amorphous InGaZnO4, O atom (bonded to 2 In and 1 Zn; 3.64 Å from the defect) at an O vacancy holding one H (charge +1; as H on metal; the missing O was bonded to 3 In and 1 Zn; nearest metals In at 2.1 Å, In at 2.3 Å, In at 2.4 Å, Zn at 2.4 Å and Zn at 3.0 Å) by r²SCAN (remark: such values missed their lab check; a learned potential made the glass) → quadrupole coupling C_Q of ¹⁷O 4.85 MHz, field-gradient asymmetry η 0.63
amorphous phase of In-Ga-Zn-O with 1:2:1 cation stoichiometry, O atom (bonded to 2 In, 1 Ga and 1 Zn at 1.86 to 2.26 Å), undefected host, quenched structure no. 2 by HSE06 on r2SCAN geometries (remark: such values missed their lab check; a learned potential made the glass) → quadrupole coupling C_Q of ¹⁷O 3.22 MHz
amorphous phase of In-Ga-Zn-O with 2:1:2 cation stoichiometry, O atom (bonded to 3 In and 1 Zn at 2.01 to 2.20 Å), undefected host, quenched structure no. 3 by r2SCAN with semicore states (remark: such values missed their lab check; a learned potential made the glass; the sign means little, as η is near 1) → quadrupole coupling C_Q of ¹⁷O -1.43 MHz